Calculated properties

Ca4As2BrI (R-3m) was studied in DFT (r2SCAN), where its computed lowest direct band-gap energy E<sub>dir</sub> equals 2.169 eV. Zn<sub>2</sub>Mg<sub>2</sub>S<sub>3</sub>Te (P3m1, #156) was studied in evGW0@r²SCAN, where its computed lowest direct band-gap energy E<sub>dir</sub> equals 1.856 eV. Ga<sub>3</sub>BP<sub>4</sub> (P-4m2, #115) was studied in DSH, where its computed lowest direct band-gap energy E<sub>dir</sub> equals 1.496 eV. Within WC, Ca<sub>3</sub>SSe<sub>2</sub> (P-3m1, #164) (under 0.5 GPa) is found to have a computed lowest direct band-gap energy E<sub>dir</sub> of 2.833 eV. La<sub>2</sub>MgGeO<sub>6</sub> (R-3, #148) (under 10 GPa) was studied in GW (G0W0 from HSE06), where its computed lowest direct band-gap energy E<sub>dir</sub> equals 6.854 eV. Al<sub>2</sub>Ga<sub>2</sub>As<sub>3</sub>Sb (Cmm2, #35) (+3% [010] uniaxial strain, lateral dimensions fixed) was studied in MN15, where its computed lowest direct band-gap energy E<sub>dir</sub> equals 2.128 eV, its strain energy E<sub>s</sub> equals 7.984 meV per atom and its uniaxial stress σ (positive in tension) equals 3.621 GPa. Al<sub>5</sub>In<sub>2</sub>P<sub>7</sub> (R3m, #160) was studied in hybrid DFT (HSE06), where its computed lowest direct band-gap energy E<sub>dir</sub> equals 2.794 eV. Within RS-DDH, Al<sub>3</sub>SiCN<sub>3</sub> (Pm, #6) is found to have a computed lowest direct band-gap energy E<sub>dir</sub> of 5.396 eV. CdCu<sub>2</sub>GeSSe<sub>3</sub> (Cm, #8) was studied in LAK, where its computed lowest direct band-gap energy E<sub>dir</sub> equals 0.585 eV. Within DD-RSH-CAM, dolomite MgCaC<sub>2</sub>O<sub>6</sub> (R-3, #148) (+1.5% [0001] uniaxial strain, lateral dimensions fixed) is found to have a computed lowest direct band-gap energy E<sub>dir</sub> of 10.67 eV. Within DFT (r2SCAN), YLiSeTe (P3m1, #156) is found to have a computed lowest direct band-gap energy E<sub>dir</sub> of 2.882 eV. Ag<sub>2</sub>SrO<sub>2</sub> (I4<sub>1</sub>/amd, #141) was studied in DSH, where its computed lowest direct band-gap energy E<sub>dir</sub> equals 3.361 eV. Within PBEsol0, NbTlNa<sub>2</sub>O<sub>4</sub> (I-42m, #121) ((001) in-plane biaxial strain of -1%) is found to have a computed lowest direct band-gap energy E<sub>dir</sub> of 5.365 eV. KNaTl2I4 (P2/m) was studied in hybrid DFT (HSE06), where its computed lowest direct band-gap energy E<sub>dir</sub> equals 3.564 eV. Within r²SCANh+SOC, TiAs<sub>2</sub>S<sub>6</sub> (R3, #146) ((0001) in-plane biaxial strain of -1.5%) is found to have a computed lowest direct band-gap energy E<sub>dir</sub> of 2.146 eV. AuAg<sub>2</sub>RbS<sub>2</sub> (C2/m, #12) (+1.6% biaxial strain in (010), no Poisson relaxation) was studied in DD-RSH-CAM+SOC, where its computed lowest direct band-gap energy E<sub>dir</sub> equals 3.740 eV. Within DFT-PBEsol, ZnHg<sub>2</sub>MgSe<sub>4</sub> (P-42m, #111) is found to have a computed lowest direct band-gap energy E<sub>dir</sub> of 0.252 eV. Within DFT (r2SCAN), HfZrRh2Sb2 (R3m) is found to have a computed lowest direct band-gap energy E<sub>dir</sub> of 1.731 eV. Cu<sub>2</sub>SrSe<sub>2</sub> (P-3m1, #164) was studied in GW (G0W0 from HSE06), where its computed lowest direct band-gap energy E<sub>dir</sub> equals 1.553 eV. Within TASK, HgCd<sub>4</sub>S<sub>5</sub> (R3m, #160) (under 8 GPa) is found to have a computed lowest direct band-gap energy E<sub>dir</sub> of 1.894 eV. NbYO<sub>4</sub> (C2/m, #12) was studied in TPSS, where its computed lowest direct band-gap energy E<sub>dir</sub> equals 4.021 eV. When NbYO4 (C2/c) is measured, the band gap is 4.1 eV. CaP<sub>3</sub> (C2/m, #12) (fixed BaP<sub>3</sub> cell) was studied in hybrid DFT (HSE06), where its computed lowest direct band-gap energy E<sub>dir</sub> equals 1.672 eV. Ge<sub>5</sub>SSe<sub>3</sub>Te (R3m, #160) (under 3 GPa) was studied in HSEsol+SOC, where its computed lowest direct band-gap energy E<sub>dir</sub> equals 0.423 eV. Within SCAN, B3 MgSe ((110) in-plane biaxial strain of -2.25%) is found to have a computed lowest direct band-gap energy E<sub>dir</sub> of 3.295 eV. Measurements on unstrained MgSe (zinc blende, F-43m) find a band gap of 4.05 eV (300 K).